First-principles data

According to LAK ΔSCF on r²SCAN geometries, an O atom (neighbours Ga at 1.95 Å (which has 5 O), Zn at 2.11 Å (3 O), In at 2.34 Å (5 O), In at 2.36 Å (6 O), In at 2.46 Å (5 O); 2.1 Å from the defect) at an O vacancy (charge 0; the missing O was bonded to 2 In and 1 Zn; nearest metals Zn at 1.3 Å, In at 2.1 Å, In at 2.2 Å, Ga at 2.9 Å and Ga at 3.0 Å) in amorphous 2:1:3 indium-gallium-zinc oxide (remark: not checked against measurements; a learned potential made the glass) has an O 1s BE shift vs. mean O BE of the defect-free film of 0.11 eV.
At the r²SCAN ΔSCF on r²SCAN+rVV10 geometries level, an O atom (in C4H10AlO4; bonded to H and O; accepting an H bond from O, donating an H bond to O) of the adsorbed product of the step O-AlMe(OiPr)* + O3 → O-AlMe(OCMe2-OOOH)* (earlier: AlMe2(OiPr) monomer binds at O-H and loses Me as CH4) on hydroxylated α-Al2O3(0001) slab carrying 15.3 bridging OH groups per square nanometer of surface (at a coverage of 0.73/nm²) (remark: not checked against measurements; the product may have lower forms; less sure, as electrons probably drifted into a level that the hole pulls down) shows an O 1s binding energy minus that of O bonded to O in gaseous O3 of -4.27 eV and a final-state relaxation contribution to the O 1s chemical shift referenced to O bonded to O in the free O3 molecule of -1.64 eV.
According to r²SCAN ΔSCF on HSE06 geometries, an O atom (bonded to 1 H at 1.01 Å and 2 Ge at 1.89 to 1.98 Å; bonded to the added H; 0.6 Å into the amorphous GeO2 from the interface) at interstitial H (charge +1; 1.0 Å into the amorphous GeO2 from the interface) in a stack of (001)Ge/GeO2 structure (remark: atoms' shifts narrowly missed their lab check; one small model of the interface) has an O 1s core-level shift relative to the same atom in the defect-free structure of 2.27 eV.
At the HSE06 ΔSCF on r²SCAN geometries level, a Ge dopant on a La site complexed with a Ge dopant on a La site in A-type La2O3 (charge -2, on the O site with 4 La at 2.37 to 2.45 Å, atom: O with 1 Ge at 1.83 Å and 2 La at 2.35 to 2.46 Å, part of the defect) (remark: such values missed their lab check) shows an O 1s core-level binding energy shift relative to the average over O sites in the perfect crystal of 0.09 eV.
At the r²SCAN ΔSCF level, an O atom (neighbours Ga at 1.83 Å (which has 5 O), Ga at 1.93 Å (6 O), Zn at 2.10 Å (4 O), Ga at 2.12 Å (5 O); 3.88 Å from the defect) at an O vacancy (charge +2; the missing O was bonded to 1 In, 1 Ga and 1 Zn; nearest metals Zn at 2.2 Å, In at 2.4 Å, Ga at 2.7 Å, Ga at 3.2 Å and Ga at 3.8 Å) in amorphous 1:4:1 indium-gallium-zinc oxide (remark: not checked against measurements; a learned potential made the glass; without the cell's charged background, about 0.2 eV higher per unit of positive charge) shows an O 1s BE shift vs. mean O BE of the defect-free film of 0.67 eV.
At the HSE06 ΔSCF on r²SCAN geometries level, an O atom (neighbours Ga at 1.95 Å (which has 5 O), In at 2.09 Å (4 O), In at 2.32 Å (5 O), In at 2.39 Å (6 O); 2.66 Å from the defect) at an O vacancy holding one H (charge +1; as H on metal; the missing O was bonded to 2 In and 2 Ga; nearest metals Ga at 1.9 Å, Ga at 2.2 Å, In at 2.4 Å, In at 2.4 Å and Zn at 3.5 Å) in amorphous 2:3:1 indium-gallium-zinc oxide (remark: not checked against measurements; a learned potential made the glass; without the cell's charged background, about 0.2 eV higher per unit of positive charge) shows an O 1s BE shift vs. mean O BE of the defect-free film of 0.05 eV.
According to HSE06 ΔSCF on r²SCAN+rVV10 geometries, an O atom (in a molecule with no bond to the surface; bonded to H and S; donating an H bond to O) of intact adsorbed MeSO3H on Si(100)-2×1 surface saturated with H–Si–Si–OH dimers, all oriented the same way within a row (at a coverage of 0.85/nm²) (remark: not checked against measurements; the surface is metastable, as it has a lower form; at best metastable, as a reacted form is lower) has a core-level O 1s binding-energy shift (relative to O bonded to H and S in gaseous MeSO3H) of -2.12 eV.
At the HSE06 ΔSCF level, an O atom (bonded to 2 Ga at 1.91 to 2.02 Å and 2 In at 2.17 to 2.48 Å; 4.4 Å from the defect's centre; 4.4 Å into the amorphous InGaZnO4 from the interface) at an O vacancy (charge +2; 0.9 Å into the amorphous InGaZnO4 from the interface) in a stack of non-crystalline HfO2 layer over a non-crystalline InGaZnO4 underlayer (remark: atoms' shifts narrowly missed their lab check; one small model of the interface; includes a wider rearrangement of the stack) shows a ΔBE(O 1s) vs. the interior mean of defect-free amorphous InGaZnO4 of 0.93 eV.
At the r²SCAN ΔSCF level, an O atom (bonded to 1 Si at 1.69 Å and 3 Hf at 2.28 to 2.50 Å; bonded to the added Si; 4.2 Å into the monoclinic HfO2(010) from the electrode's outer plane) at Si on Hf's site (3.6 Å into the monoclinic HfO2(010) from the electrode's outer plane) in a stack of stack of HfO2 (monoclinic, (010) orientation) between TiN(001) electrodes with its oxygen content raised by 3.7 atoms/nm² (remark: atoms' shifts narrowly missed their lab check; one small model of the interface; includes a wider rearrangement of the stack) shows an O 1s core-level shift relative to the same atom in the defect-free structure of 0.82 eV.
At the r²SCAN ΔSCF on r²SCAN+rVV10 geometries level, an O atom (in a molecule with no bond to the surface; bonded to C and Si; one of 4 alike) of intact adsorbed Si(OEt)4 on α-cristobalite SiO2(101) surface with 2.4 OSi(CH3)3 and 2.4 OH groups per nm² (at a coverage of 0.61/nm²) (remark: not checked against measurements; one of several forms of this termination) shows an O 1s BE shift from O bonded to C and Si in TEOS vapor of -0.32 eV, an initial-state part of the O 1s shift (relative to O bonded to C and Si in gaseous Si(OEt)4) of 0.33 eV and a final-state (screening) part of the O 1s shift (relative to O bonded to C and Si in gaseous Si(OEt)4) of -0.65 eV.
At the r²SCAN ΔSCF on HSE06 geometries level, an O atom (bonded to 2 Si at 1.60 to 1.65 Å with an angle of 154°; 2.5 Å from the defect's centre; at the Si/SiO2 interface at the channel's upper face) at interstitial H (charge +1; 0.9 Å into the Si from the Si/SiO2 interface at the channel's upper face) in a stack of HfO2 on Si(001) with an interfacial SiO2 layer (remark: atoms' shifts narrowly missed their lab check; one small model of the interface) shows an O 1s core-level shift relative to the same atom in the defect-free structure of 0.89 eV.
According to r²SCAN ΔSCF on HSE06 geometries, an O atom (bonded to 3 Al at 1.76 to 1.87 Å; 4.9 Å into the amorphous Al2O3 from the interface) in a stack of o-HfO2(100) on a-Al2O3 (remark: atoms' shifts narrowly missed their lab check; one small model of the interface) has an O 1s core-electron binding energy shift (ΔCEBE), with the a-Al2O3 interior average set to zero of -0.49 eV.
According to LAK ΔSCF on r²SCAN geometries, an O atom (neighbours Ga at 1.80 Å (which has 4 O), Zn at 1.90 Å (4 O), Zn at 1.97 Å (5 O); 3.32 Å from the defect) at an O vacancy holding one H (charge +1; as H on metal; the missing O was bonded to 1 Ga and 3 Zn; nearest metals Zn at 1.6 Å, Ga at 2.3 Å, Zn at 2.5 Å, Ga at 3.0 Å and Zn at 3.2 Å) in amorphous 1:3:6 indium-gallium-zinc oxide (remark: not checked against measurements; a learned potential made the glass; without the cell's charged background, about 0.2 eV higher per unit of positive charge) has an O 1s BE shift vs. mean O BE of the defect-free film of -0.04 eV.
According to r²SCAN ΔSCF on HSE06 geometries, an added O atom (bonded to 1 O at 1.45 Å and 3 Hf at 2.19 to 2.42 Å; 3.4 Å into the amorphous HfO2 from the interface) at interstitial O (charge 0; 3.4 Å into the amorphous HfO2 from the interface) in a stack of non-crystalline HfO2 layer over a non-crystalline SiO2 underlayer (remark: atoms' shifts narrowly missed their lab check; one small model of the interface) has a ΔBE(O 1s) vs. the interior mean of defect-free amorphous HfO2 of 2.27 eV.
At the LAK ΔSCF on r²SCAN geometries level, an O atom (neighbours Ga at 1.83 Å (which has 4 O), In at 2.10 Å (6 O), In at 2.13 Å (6 O); 2.52 Å from the defect) at interstitial H (charge -1; as H on metal; nearest metals Ga at 1.7 Å, Zn at 1.7 Å, Ga at 2.4 Å, In at 2.9 Å and In at 2.9 Å) in amorphous In-Ga-Zn oxide (In:Ga:Zn = 3:2:1) (remark: not checked against measurements; a learned potential made the glass; usually not the lowest form at this charge; without the cell's charged background, about 0.2 eV higher per unit of positive charge) shows an O 1s BE shift vs. mean O BE of the defect-free film of -0.15 eV.
At the r²SCAN ΔSCF level, an O atom (neighbours Ga at 1.85 Å (which has 5 O), Ga at 1.91 Å (3 O), In at 2.12 Å (6 O); 2.61 Å from the defect) at an O vacancy holding one H (charge -1; as H on metal; the missing O was bonded to 2 Ga; nearest metals Ga at 1.4 Å, Ga at 1.7 Å, Ga at 2.6 Å, In at 2.9 Å and In at 3.5 Å) in amorphous In-Ga mixed oxide with a molar In-to-Ga ratio of 1:2 (remark: not checked against measurements; a learned potential made the glass; metals trap two of the electrons, and in HSE06 such forms are almost never as stable as charge +1; without the cell's charged background, about 0.2 eV higher per unit of positive charge) shows an O 1s BE shift vs. mean O BE of the defect-free film of -0.46 eV.